Computed values

Within r2SCAN meta-GGA, Sc3IrAl3Ge2 [P-62m] is found to have a field gradient Vzz (Sc) of -1.63 ×10²¹ V/m², a field gradient's asymmetry (Sc) of 0.84, a quadrupole coupling size (Sc) of 8.67 MHz, a highest NQR line (Sc) of 1.72 MHz, a field gradient Vzz (Al) of -2.81 ×10²¹ V/m² and a field gradient's asymmetry (Al) of 0.58. Within r2SCAN meta-GGA, Mn2PtSb6 [P-31m, #162] is found to have an electrons per atom (filled shells, Mn 3d) of 5.6, a band centre from the Fermi level (filled shells, Mn 3d) of -3.06 eV, an electrons per atom (filled shells, Pt 5d) of 9.0, a band centre from the Fermi level (filled shells, Pt 5d) of -3.92 eV, an electrons per atom (filled shells, Sb 5s) of 1.8 and a band centre from the Fermi level (filled shells, Sb 5s) of -9.41 eV. Within r2SCAN meta-GGA, Al8C3N4 [R-3m, #166] is found to have an interband ε2 (3 eV) of 0.42 and an interband ε2 (5 eV) of 2.9. Li2Pd(OH)6 [P-3, #147] was studied in r²SCAN+rVV10 shifted to the HSE06 gap, where its refractive index at long wavelengths equals 1.96, its electronic permittivity equals 3.84, its refractive index at 589 nm equals 2.02, its birefringence at long wavelengths equals 0.005, its birefringence at 589 nm equals 0.001 and its Abbe number equals 20.